{"formula": "triclinic HfTiO4 (hafnium titanate)", "sg": "P-1, #2", "xc": "r2SCAN", "computed bandgap energy [eV]": 3.64, "lab value": "HfTiO4 (orthorhombic, Pbcn): optical gap = 3.42 eV (film, annealed, indirect allowed transition, XPS Hf:Ti 0.38:0.62, optical absorption)"}
{"formula": "rhombohedral LiZnSCl", "sg": "R3m, #160", "xc": "r2SCAN", "volume [Å^3/atom]": 20.2}
{"formula": "orthorhombic BeCd2ZnAs8", "sg": "C222, #21", "xc": "HSE06", "computed bandgap energy [eV]": 1.40}
{"formula": "(11-2) monoclinic LiYGe2Se4 surface", "sg": "Cm, #8", "xc": "r2SCAN", "E_surf [J/m²]": 0.35}
{"formula": "hexagonal La3Mg", "sg": "P63/mmc, #194", "xc": "r2SCAN", "formation energy from the elements [eV per atom]": -0.04}
{"formula": "monoclinic Ga3BN4", "sg": "Cm, #8", "xc": "G0W0 from r²SCAN", "onset energy of fast electron-initiated impact ionization (G0W0) [eV]": 10.1, "one-shot GW band gap adopted for the impact-ionization rate calculation [eV]": 3.98, "G_0W_0 lifetime τe at E − E_CBM = 15 eV [fs]": 1.58}
{"formula": "tetragonal AlW2O2F9", "sg": "P4/m, #83", "case": "temperature: 300", "xc": "Boltzmann equation in PET-MAD, on a structure that the potential relaxed and DFT didn't", "proportion of lattice thermal conductivity due to interband phonon tunnelling at room temperature (Boltzmann transport, machine-learned interatomic potential) [%]": 16.96, "4-phonon scattering normalised by total scattering for heat-transporting modes at room temperature (phonon Boltzmann equation, MLFF) [%]": 17.6, "cutoff MFP giving half of the total lattice thermal conductivity at room temperature by the BTE with a machine-learned force field [nm]": 3.1, "κ_lat (a axis, 300 K, MLIP-BTE) [W/(m K)]": 1.66, "MLIP-based phonon thermal conductivity in the b direction at room temperature from Boltzmann transport theory [W/(m K)]": 1.66, "κL along c at room temperature (MLIP-BTE) [W/(m K)]": 4.49}
{"formula": "cubic Pt6HfO8", "sg": "Fm-3m, #225", "xc": "r2SCAN", "ρ_calc [g cm⁻³]": 11.22, "energy relative to the most stable decomposition products [meV atom⁻¹]": 134, "cohesion energy [eV per atom]": 5.24}